Calculations on substitutional Cd on the Ga site (14-fold site) in Ga3RuSc (No. 221) (site fraction 1/18) with PET-MAD-S 1.6 (machine-learned potential) yield an energy of substitution of 0.25 eV.